Mg2Al (Cmcm) by LDA (VWN) (remark: doubtful: it includes the strain energy of another functional's geometry) -> relative total energy (C2/c phase taken as zero) 1.04 meV atom⁻¹